formula; case; method; remark; result
SiO2 (amorphous, Si-CH3 coverage 4.1 nm⁻²); "surface C atom (bonded to 2 H and Si, and to C of the adsorbate; 1.5 Å below the adsorbate-free surface's top heavy atom) beside reacted CF2 (turned into CHF2 (with H from the slab, on C)), surface coverage 0.69 nm⁻²"; PBEsol ΔSCF on r2SCAN+rVV10 geometries; "its lab check passed, but had no case like this; one small patch, and a learned potential made the glass; other products may be lower"; C 1s binding energy (referenced to the vacuum level of the adsorbate-free surface, calibrated to one measured line) 289.44 eV
H-terminated Si(100)-(2×1) (one H per dimer atom); "C atom (in C3H7Cl2Si; bonded to 2 H, C and Si) of the adsorbed product of the step Si-H* + Si(nPr)Cl3 → Si-Si(nPr)Cl2* + HCl, surface coverage 0.85 nm⁻²"; r2SCAN ΔSCF on r2SCAN+rVV10 geometries; "its lab check passed, but had no case like this; the product may have lower forms"; C 1s binding energy (referenced to the vacuum level of the adsorbate-free surface, calibrated to one measured line) 289.00 eV
bare (111)-oriented iridium surface; "C atom (in C6H18HfN3; bonded to 3 H and N; C-N 1.45 Å) of the adsorbed product of the step Hf(NMe2)4 → Hf(NMe2)3* + NMe2*, surface coverage 0.98 nm⁻²"; r2SCAN ΔSCF on r2SCAN+rVV10 geometries; "its lab check passed, but had no case like this; the product may have lower forms; the hole is probably overscreened in this small cell"; binding energy of the C 1s photoemission line (zero at the Fermi level, calibrated using one measured line) 285.64 eV
Ru(0001) slab with an ordered (2×2) overlayer of O adatoms in threefold hcp positions (¼ monolayer); C atom (bonded to 2 H, C and S) of intact adsorbed EtSH, surface coverage 0.99 nm⁻²; RPBE ΔSCF on r2SCAN+rVV10 geometries; its lab check passed, but had no case like this; binding energy of the C 1s photoemission line (zero at the Fermi level, calibrated using one measured line) 284.91 eV
hydroxylated α-Al2O3(0001) slab carrying 15.3 bridging OH groups per square nanometer of surface; "C atom (in C5HF6O2, which has no bond to the surface; bonded to H and 2 C) of reacted hexafluoroacetylacetone (enol) (split into C5HF6O2 (with no bond to the surface) and H (on O)), surface coverage 0.73 nm⁻²"; PBEsol ΔSCF on r2SCAN+rVV10 geometries; "its lab check passed, but had no case like this; other products may be lower"; C 1s binding energy (referenced to the vacuum level of the adsorbate-free surface, calibrated to one measured line) 288.99 eV
surface-hydroxylated m-HfO2(-111) (2.3 OH_t and 2.3 OH_br per nm²); "C atom (bonded to 3 H and N; one of 3 alike) of intact adsorbed Hf(NEtMe)4, surface coverage 0.76 nm⁻²"; r2SCAN ΔSCF on r2SCAN+rVV10 geometries; its lab check passed, but had no case like this; C 1s binding energy (referenced to the vacuum level of the adsorbate-free surface, calibrated to one measured line) 290.23 eV
clean a-InGaZnO4 slab; "C atom (bonded to H, 2 C and Ru; one of 8 alike) of intact adsorbed Ru(EtCp)2, surface coverage 0.86 nm⁻²"; PBEsol ΔSCF on r2SCAN+rVV10 geometries; "its lab check passed, but had no case like this; one small patch, and a learned potential made the glass; a bond of the surface opens"; C 1s binding energy (referenced to the vacuum level of the adsorbate-free surface, calibrated to one measured line) 291.20 eV
gaseous tris(acetylacetonato)iridium (Ir(acac)3); "C atom (bonded to O and 2 C; one of 6 alike), isolated gas-phase molecule"; PBEsol ΔSCF on r2SCAN+rVV10 geometries; its lab check passed, but lacked some of these elements; "carbon 1s ionisation energy referred to the vacuum level and calibrated against one measured line 291.48 eV; EB(C 1s) − EB(C 1s of C bonded to 4 H in gas-phase CH4) 0.64 eV"
clean Si0.5Ge0.5(100)-p(2×2) with buckled dimers; "C atom (in C2H6Al; bonded to 3 H and Al, and to Si of the surface) of reacted AlMe3 (split into C2H6Al (on Ge and Si) and CH3 (on Si)), surface coverage 0.82 nm⁻²"; PBEsol ΔSCF on r2SCAN+rVV10 geometries; "its lab check passed, but had no case like this; one random arrangement of the alloy; other products may be lower"; C 1s binding energy (referenced to the vacuum level of the adsorbate-free surface, calibrated to one measured line) 289.90 eV
distorted form of the adsorbate-free c-TaN(100) surface; "C atom (in C5H7O; bonded to H and 2 C) of reacted acetylacetone (enol) (split into C5H7O (on Ta) and OH (on Ta)), surface coverage 0.65 nm⁻²"; RPBE ΔSCF on r2SCAN+rVV10 geometries; "its lab check passed, but had no case like this; the thin slab distorts; the surface is metastable, as it has a lower form; the slab is probably too thin, so it may be 0.4 eV off; other products may be lower"; binding energy of the C 1s photoemission line (zero at the Fermi level, calibrated using one measured line) 283.87 eV
amorphous Si3N4 with 4.3 NH2 and 4.3 NH per nm²; C atom (bonded to 3 H and C) of intact adsorbed MeCHO, coverage 0.86 per nm²; r2SCAN ΔSCF on r2SCAN+rVV10 geometries; "its lab check passed, but had no case like this; one small patch, and a learned potential made the glass; the surface is metastable, as it has a lower form; at best metastable, as a reacted form is lower"; C 1s binding energy (referenced to the vacuum level of the adsorbate-free surface, calibrated to one measured line) 289.21 eV
bare (110)-oriented molybdenum surface; "C atom (in CH3O; bonded to 3 H and O) of reacted MeOH (split into CH3O (on Mo) and H (on Mo)), surface coverage 0.89 nm⁻²"; PBEsol ΔSCF on r2SCAN+rVV10 geometries; other products may be lower; binding energy of the C 1s photoemission line (zero at the Fermi level, calibrated using one measured line) 286.19 eV
bare (111)-oriented rhodium surface; "C atom (in C8H10O2Ru; bonded to 3 H and C; one of 2 alike) of the adsorbed product of the step Ru(dmbd)(CO)3 → Ru(dmbd)(CO)2* + CO* (dmbd = 2,3-dimethylbutadiene), surface coverage 1.01 nm⁻²"; RPBE ΔSCF on r2SCAN+rVV10 geometries; "its lab check passed, but had no case like this; the product may have lower forms; a charge-transfer final state, so the main line may lie higher"; binding energy of the C 1s photoemission line (zero at the Fermi level, calibrated using one measured line) 284.35 eV
bare (110)-oriented tungsten surface; "C atom (in CH3; bonded to 3 H, and to 3 W of the surface) of reacted SiMe3(NHSiMe3) (split into C5H16NSi2 (on W) and CH3 (on W)), surface coverage 0.88 nm⁻²"; RPBE ΔSCF on r2SCAN+rVV10 geometries; "its lab check passed, but had no case like this; other products may be lower"; binding energy of the C 1s photoemission line (zero at the Fermi level, calibrated using one measured line) 284.47 eV
gaseous 1-methylcyclopentadiene (MeCpH); C atom (bonded to 2 H and 2 C), isolated gas-phase molecule; PBEsol ΔSCF on r2SCAN+rVV10 geometries; -; "carbon 1s ionisation energy referred to the vacuum level and calibrated against one measured line 290.79 eV; EB(C 1s) − EB(C 1s of C bonded to 4 H in gas-phase CH4) -0.05 eV"
hydroxylated anatase TiO2(001), with 4.7 terminal OH per nm²; "C atom (in C2H5S; bonded to 2 H, C and S) of the adsorbed product of the step OH* + EtSH → SEt* + H2O, coverage 0.78 per nm²"; PBEsol ΔSCF on r2SCAN+rVV10 geometries; "its lab check passed, but had no case like this; the real surface's full reconstruction is left out; the product may have lower forms"; C 1s binding energy (referenced to the vacuum level of the adsorbate-free surface, calibrated to one measured line) 290.34 eV
clean RuAl(110); "C atom (in CH3; bonded to 3 H, and to 2 Ru and Al of the surface) of reacted ZnMe2 (split into CH3Zn (on Ru) and CH3 (on Al and Ru)), surface coverage 1.00 nm⁻²"; r2SCAN ΔSCF on r2SCAN+rVV10 geometries; "its lab check passed, but had no case like this; other products may be lower"; binding energy of the C 1s photoemission line (zero at the Fermi level, calibrated using one measured line) 284.05 eV
gaseous bis(acetylacetonato)nickel (Ni(acac)2); "C atom (bonded to O and 2 C; one of 4 alike), isolated molecule"; PBEsol ΔSCF on r2SCAN+rVV10 geometries; its lab check passed, but lacked some of these elements; "carbon 1s ionisation energy referred to the vacuum level and calibrated against one measured line 291.84 eV; EB(C 1s) − EB(C 1s of C bonded to 4 H in gas-phase CH4) 1.00 eV"
bare NiAl(110); "C atom (bonded to 3 H and C; 4.0 Å above the adsorbate-free surface's top heavy atom) of intact adsorbed iPrOH, coverage 1.08 per nm²"; RPBE ΔSCF on r2SCAN+rVV10 geometries; "its lab check passed, but had no case like this; the hole is probably overscreened in this small cell; a charge-transfer final state, so the main line may lie higher"; binding energy of the C 1s photoemission line (zero at the Fermi level, calibrated using one measured line) 286.00 eV
bare (111)-oriented copper surface; "C atom (bonded to 3 H and In; one of 3 alike) of intact adsorbed InMe3, surface coverage 1.14 nm⁻²"; PBEsol ΔSCF on r2SCAN+rVV10 geometries; "its lab check passed, but had no case like this; at best metastable, as a reacted form is lower"; binding energy of the C 1s photoemission line (zero at the Fermi level, calibrated using one measured line) 282.68 eV
bare (0001)-oriented cobalt surface; "C atom (bonded to 3 H and Si; one of 3 alike) of intact adsorbed SiMe3(NMe2), surface coverage 1.19 nm⁻²"; PBEsol ΔSCF on r2SCAN+rVV10 geometries; "its lab check passed, but had no case like this; the hole is probably overscreened in this small cell"; binding energy of the C 1s photoemission line (zero at the Fermi level, calibrated using one measured line) 284.03 eV
gaseous tetramethylgermane (GeMe4); "C atom (bonded to 3 H and Ge; one of 4 alike), isolated molecule"; PBEsol ΔSCF on r2SCAN+rVV10 geometries; -; "carbon 1s ionisation energy referred to the vacuum level and calibrated against one measured line 289.82 eV; EB(C 1s) − EB(C 1s of C bonded to 4 H in gas-phase CH4) -1.02 eV"
clean TiN(100); "C atom (bonded to H, C and N; one of 2 alike) of intact adsorbed 1,3-dimethylimidazol-2-ylidene, surface coverage 0.86 nm⁻²"; r2SCAN ΔSCF on r2SCAN+rVV10 geometries; "its lab check passed, but had no case like this; the hole is probably overscreened in this small cell; a charge-transfer final state, so the main line may lie higher"; binding energy of the C 1s photoemission line (zero at the Fermi level, calibrated using one measured line) 286.65 eV
clean (010) face of orthorhombic NiSi (Pnma, shortest axis b); "C atom (in C6H18N3Si; bonded to 3 H and N; one of 6 alike) of reacted SiH(NMe2)3 (split into C6H18N3Si (on Si) and H (on Ni)), surface coverage 0.89 nm⁻²"; RPBE ΔSCF on r2SCAN+rVV10 geometries; "its lab check passed, but had no case like this; the thin slab distorts; the surface is metastable, as it has a lower form; other products may be lower; the hole is probably overscreened in this small cell"; binding energy of the C 1s photoemission line (zero at the Fermi level, calibrated using one measured line) 285.97 eV